At the r²SCAN+rVV10 level, the reaction HfCpCl3 → HfCl3* + C5H5* (HfCpCl3 = trichloro(cyclopentadienyl)hafnium) at a full inhibitor layer of aniline (bound by aniline → C6H6N* + ½ H2; 5.4 per nm²), less one molecule per cell, on clean Cu(111) surface (1.48 nm² surface unit cell) shows a TS Hf–C distance (reacting, shortest of 5) of 3.43 Å, a d(Hf–C)_TS, longest of 5 reacting pairs of 4.24 Å and a reacting C-Cu distance at the transition state of 2.48 Å.